Computed values

monoclinic NaInS2 (C2) was studied in PET-MAD-S 1.6 (machine-learned potential), where its lowest zone-center optical phonon frequency (negative if imaginary) equals 54.40 1/cm.

trigonal Mg2B (P-3m1) was studied in LDA, where its formation enthalpy equals -0.06 eV/atom.

rhombohedral Fe2Ni2Tl (R-3m) was studied in optB86b-vdW, where its cell volume per atom equals 13.3 A^3/atom.

tetragonal BiSbOS2 (P4/nmm) (+3% isotropic strain within the (001) plane) was studied in HISS+SOC, where its calculated lowest direct band-gap energy E_dir equals 0.690 eV.

Within r2SCAN, ScHf3N2S2 (P3m1) is found to have a formation enthalpy of -1.81 eV/atom.

Within r2SCAN, triclinic In3BiSb4O12 (P1) is found to have an average electronic part of the relative permittivity of 4.279 and a mean long-wavelength refractive index of 2.069.

orthorhombic Cs2La2ZnCdSe6 (Amm2) was studied in r2SCAN, where its formation enthalpy equals -1.68 eV/atom.

cubic perovskite CaNbO3 (Pm-3m) was studied in HSE06, where its bulk modulus B equals 199 GPa.

Within HSEsol, orthorhombic AuInS2 (Pmn21) (lattice fixed to that of AgInS2) is found to have a calculated electronic band gap of 0.00 eV.

Within HSE06, tetragonal Nb2MoZn (P4/mmm) (-2.25% axial strain along [110] at fixed cross-section) is found to have an electronic DOS in a window of about ±0.2 eV centered on the Fermi energy of 0.305 states/eV per atom, a ΔE vs. the undeformed cell of 8.418 meV per atom and a uniaxial stress (+ tensile, − compressive) of -7.722 GPa.

Within LDA, monoclinic BaSb2O6 (C2/m) is found to have an average electron effective mass of 0.42 m_0.

Within SevenNet-l3i5 (machine-learned potential), tetragonal K2CdGeO4 (I-4) is found to have a polycrystalline shear modulus in the Voigt-Reuss-Hill approximation of 14.32 GPa, an E_VRH of 38.84 GPa, a C11 of 100.0 GPa, a C12 of 31.54 GPa, a C13 of 44.03 GPa and a C33 of 38.51 GPa.

Within PET-OMAD-S (machine-learned potential), monoclinic NbWVC3 (Cm) is found to have a lowest zone-center optical phonon frequency (negative if imaginary) of 188.7 1/cm.

tetragonal ScV2Al4 (I4/mmm) was studied in HSE06, where its electronic DOS in a window of about ±0.2 eV centered on the Fermi energy equals 0.316 states/eV per atom.

Within HSE06, hexagonal Sc4InGeC2 (P-6m2) is found to have a formation enthalpy of -0.74 eV/atom.

CdMg2SeTe2 (C222) was studied in HSE06, where its cell volume per atom equals 28.1 A^3/atom.

Within r2SCAN+D3(BJ), monoclinic HfSnPt2Se8 (P2/m) (uniaxial strain ε = +1.2% along [100]) is found to have a lowest zone-center optical phonon frequency (negative if imaginary) of -58.83 1/cm.

Within PBEsol, rhombohedral NaAg2TlCl6 (R3) is found to have a C33 of 39.38 GPa, a C44 of 6.52 GPa, an isotropic Poisson ratio (VRH) of 0.408, a longitudinal wave velocity of the polycrystalline aggregate of 3.094 km s⁻¹, a polycrystalline transverse sound velocity of 1.217 km s⁻¹ and an elastic Debye temperature θ_D of 141.8 K.

Sr2CaIn3Bi6 (C2/m) was studied in r2SCAN, where its bulk modulus B equals 38 GPa.

Within HSE06+D3(BJ), trigonal Zr2SnPtS8 (P3m1) (lattice fixed to that of Zr2SnPtSe8) is found to have a calculated lowest direct band-gap energy E_dir of 1.955 eV.

K4SiCN4 (C2/m) was studied in HSE06, where its formation enthalpy equals -0.24 eV/atom.

orthorhombic SnSi5C6 (Pmm2) was studied in r2SCAN+rVV10 (remark: doubtful: it includes the strain energy of another functional's geometry), where its formation enthalpy equals -0.13 eV/atom.

Within PBEsol, tetragonal ZrNb3N4 (I4/mmm) is found to have a cell volume per atom of 10.8 A^3/atom.

Within PBEsol, orthorhombic BaSrCuSb2 (Cmc21) (remark: without LO-TO splitting) is found to have an ω_max(Γ) of 168 1/cm.